Simulation summary

With PBE, we obtain for a 2D slab of MoS2 (+1.5% in-plane uniaxial strain perpendicular to the shortest lattice vector, other dimensions fixed) a mean nearest-neighbour distance of 2.414 Å, a thickness d from the bottommost to the topmost atom of 3.110 Å, a shortest center-to-vertex distance in the S coordination polyhedron of 2.414 Å and a maximum first-shell bond length around sulfur of 2.425 Å.

With r²SCAN, we obtain for monoclinic Ta2Nb2V3N7 (C2/m, monoclinic) (under biaxial strain of +2.4% in the (001) plane, other dimensions fixed) a mean nearest-neighbour distance of 2.084 Å, a shortest center-to-vertex distance in the N coordination polyhedron of 1.997 Å and a maximum first-shell bond length around nitrogen of 2.430 Å.

Calculations on cubic PdMnSb (F-43m, cubic) (keeping the NiMnSb lattice) with PBEsol yield a mean nearest-neighbour distance of 2.520 Å and an average distance from the Pd site to its 8 nearest neighbors of 2.520 Å.

With PBEsol, we obtain for a sheet of NbW2S6 (-1% biaxial strain in its plane) a mean nearest-neighbour distance of 2.399 Å, a thickness d from the bottommost to the topmost atom of 3.154 Å, a shortest center-to-vertex distance in the W coordination polyhedron of 2.391 Å and a maximum first-shell bond length around tungsten of 2.401 Å.

Calculations on HfTiMoN3 (P3m1) (-4.5% biaxial strain in the (11-20) plane, other dimensions held) with PBEsol yield a mean nearest-neighbour distance of 2.052 Å, a shortest center-to-vertex distance in the Hf coordination polyhedron of 2.106 Å and a maximum first-shell bond length around hafnium of 2.164 Å.

With PBEsol, we obtain for InGaP2 (P3m1) (+4.5% shear strain between [11-20] and [1-100]) a mean nearest-neighbour distance of 2.399 Å, a shortest center-to-vertex distance in the P coordination polyhedron of 2.356 Å and a maximum first-shell bond length around phosphorus of 2.544 Å.

Calculations on rhombohedral ZrTaC2 (R-3m, rhombohedral) (shear strain of +1.5% between the [1-100] and [0001] directions) with LDA yield a mean nearest-neighbour distance of 2.229 Å, a shortest center-to-vertex distance in the Ta coordination polyhedron of 2.209 Å and a maximum first-shell bond length around tantalum of 2.231 Å.

Calculations on rhombohedral AgBiSe2 (under biaxial strain of +1.6% in the (10-10) plane, other dimensions fixed) with PBE yield a mean nearest-neighbour distance of 2.923 Å, a shortest center-to-vertex distance in the Se coordination polyhedron of 2.898 Å and a maximum first-shell bond length around selenium of 3.006 Å.

Calculations on tetragonal Mn6SiSnC2 (P4/mmm, tetragonal) (keeping the Mn6GaSnC2 lattice) with PBEsol yield a mean nearest-neighbour distance of 2.053 Å and an average distance from the Si site to its 12 nearest neighbors of 2.647 Å.

With PBE+D3(BJ), we obtain for trigonal TiSe2 (P-3m1, trigonal) (keeping the SnSe2 lattice) a mean nearest-neighbour distance of 2.631 Å and an average distance from the Ti site to its 6 nearest neighbors of 2.631 Å.

With r²SCAN, we obtain for double perovskite Ba2CoMoO6 (under biaxial strain of +2% in the (001) plane, other dimensions fixed) (remark: doubtful: the cells may differ in a second way, such as a distortion that only some of them made, so their differences needn't come from the stated change) a mean nearest-neighbour distance of 2.145 Å, a shortest center-to-vertex distance in the Mo coordination polyhedron of 1.940 Å and a maximum first-shell bond length around molybdenum of 1.964 Å.

Calculations on monoclinic MgGeSn2N4 (C2, monoclinic) (shear strain of +1.5% between the [001] and [010] directions) with PBE yield a mean nearest-neighbour distance of 2.044 Å, a shortest center-to-vertex distance in the Ge coordination polyhedron of 1.906 Å and a maximum first-shell bond length around germanium of 2.186 Å.

With PBEsol, we obtain for orthorhombic TaNb3As2Bi2 (Pmm2, orthorhombic) (+4.5% uniaxial deformation along [001], cell otherwise fixed) a mean nearest-neighbour distance of 2.722 Å, a shortest center-to-vertex distance in the Nb coordination polyhedron of 2.663 Å and a maximum first-shell bond length around niobium of 2.915 Å.

With PBE, we obtain for FeO (P42/mmc) (on the lattice of CuO) a mean nearest-neighbour distance of 1.957 Å and an average distance from the Fe site to its 4 nearest neighbors of 1.957 Å.

With r²SCAN, we obtain for rhombohedral W3Mo (R-3m, rhombohedral) (under biaxial strain of +3.6% in the (11-20) plane, other dimensions fixed) a mean nearest-neighbour distance of 2.776 Å, a shortest center-to-vertex distance in the Mo coordination polyhedron of 2.776 Å and a maximum first-shell bond length around molybdenum of 2.849 Å.

Calculations on rhombohedral Nb5CN4 (R-3m, rhombohedral) (keeping the Hf5CN4 lattice) with PBE yield a mean nearest-neighbour distance of 2.253 Å and an average distance from the Nb site to its 6 nearest neighbors of 2.281 Å.

Calculations on orthorhombic GaAlSb2 (Pmc21, orthorhombic) (shear strain of +3.6% between the [100] and [010] directions) with PBE yield a mean nearest-neighbour distance of 2.679 Å, a shortest center-to-vertex distance in the Al coordination polyhedron of 2.679 Å and a maximum first-shell bond length around aluminum of 2.706 Å.

Calculations on CsHgF3 (Pm-3m) (on the lattice of CsPbF3) with PBEsol yield a mean nearest-neighbour distance of 2.608 Å and an average distance from the Hg site to its 6 nearest neighbors of 2.408 Å.

Calculations on trigonal GaAlNP (P3m1, trigonal) (+3% uniaxial deformation along [0001], cell otherwise fixed) with PBEsol yield a mean nearest-neighbour distance of 2.081 Å, a shortest center-to-vertex distance in the Al coordination polyhedron of 2.054 Å and a maximum first-shell bond length around aluminum of 2.054 Å.

With PBEsol, we obtain for a 2D slab of MoSeTe (in-plane ε_xx = ε_yy = +1.2%) a mean nearest-neighbour distance of 2.595 Å, a thickness d from the bottommost to the topmost atom of 3.446 Å, a shortest center-to-vertex distance in the Se coordination polyhedron of 2.538 Å and a maximum first-shell bond length around selenium of 2.538 Å.

Calculations on trigonal TiCr3Al2C2 (P3m1, trigonal) (shear strain of +3.38% between the [1-100] and [11-20] directions) with PBEsol yield a mean nearest-neighbour distance of 2.124 Å, a shortest center-to-vertex distance in the Al coordination polyhedron of 2.633 Å and a maximum first-shell bond length around aluminum of 2.908 Å.

With PBEsol, we obtain for hexagonal TaSi2 (under biaxial strain of -2.25% in the (11-20) plane, other dimensions fixed) a mean nearest-neighbour distance of 2.515 Å, a shortest center-to-vertex distance in the Si coordination polyhedron of 2.497 Å and a maximum first-shell bond length around silicon of 3.292 Å.

With r²SCAN, we obtain for K2CuSb (Cmcm) (+2% biaxial strain in the (001) plane, other dimensions held) a mean nearest-neighbour distance of 3.051 Å, a shortest center-to-vertex distance in the Sb coordination polyhedron of 2.510 Å and a maximum first-shell bond length around antimony of 2.510 Å.

Calculations on orthorhombic WNb6 (Fmmm, orthorhombic) (+2.4% uniaxial deformation along [100], cell otherwise fixed) with PBEsol yield a mean nearest-neighbour distance of 2.800 Å, a shortest center-to-vertex distance in the W coordination polyhedron of 2.782 Å and a maximum first-shell bond length around tungsten of 2.814 Å.

Calculations on monoclinic HfWO4 (P21, monoclinic) (shear strain of +4.5% between the [100] and [010] directions) with PBEsol yield a mean nearest-neighbour distance of 2.039 Å, a shortest center-to-vertex distance in the W coordination polyhedron of 1.981 Å and a maximum first-shell bond length around tungsten of 2.189 Å.

Calculations on a 2D slab of HfSnSe2Te2 (in-plane ε_xx = ε_yy = +4.8%) with PBE yield a mean nearest-neighbour distance of 2.806 Å, a thickness d from the bottommost to the topmost atom of 3.568 Å, a shortest center-to-vertex distance in the Te coordination polyhedron of 2.933 Å and a maximum first-shell bond length around tellurium of 3.074 Å.

With PBEsol, we obtain for cubic Ba2ZrPbO6 (Fm-3m, cubic) (under biaxial strain of +2% in the (111) plane, other dimensions fixed) a mean nearest-neighbour distance of 2.285 Å, a shortest center-to-vertex distance in the Ba coordination polyhedron of 3.001 Å and a maximum first-shell bond length around barium of 3.047 Å.

Calculations on CuAl2 (I4/mmm) (+2.4% biaxial strain in the (001) plane, other dimensions held) with r²SCAN yield a mean nearest-neighbour distance of 2.636 Å, a shortest center-to-vertex distance in the Al coordination polyhedron of 2.636 Å and a maximum first-shell bond length around aluminum of 2.954 Å.

With PBEsol, we obtain for hexagonal VWC2 (P-6m2, hexagonal) (shear strain of +2.25% between the [1-100] and [0001] directions) a mean nearest-neighbour distance of 2.037 Å, a shortest center-to-vertex distance in the V coordination polyhedron of 2.037 Å and a maximum first-shell bond length around vanadium of 2.080 Å.

Calculations on rhombohedral TiHfCN (R3m, rhombohedral) (+3.6% uniaxial deformation along [1-100], cell otherwise fixed) with PBE yield a mean nearest-neighbour distance of 2.222 Å, a shortest center-to-vertex distance in the Ti coordination polyhedron of 2.196 Å and a maximum first-shell bond length around titanium of 2.295 Å.

With PBEsol, we obtain for tetragonal Hf3TiO8 (P-42m, tetragonal) (keeping the Hf3ZrO8 lattice) a mean nearest-neighbour distance of 1.997 Å and an average distance from the Ti site to its 4 nearest neighbors of 1.870 Å.

With PBEsol, we obtain for tetragonal AgLiSe (P4/mmm, tetragonal) (keeping the InLiSe lattice) a mean nearest-neighbour distance of 2.638 Å and an average distance from the Ag site to its 2 nearest neighbors of 2.710 Å.